the reaction (CH3)2NNH2* → N(CH3)2* + NH2* on Ru(0001) precovered with 1.3 hfac per nm² (1.59 nm² cell, hfac: hexafluoroacetylacetonate) was studied in rev-vdW-DF2, where its d(N–N) at the saddle point for the bond being cleaved equals 2.01 Å, its imaginary frequency of the transition state (magnitude, rigid slab) equals 309 cm-1, its net Bader charge on the adsorbate in the activated complex equals -0.01 e and its ΔE_ZPE‡ for the forward reaction equals -0.12 eV.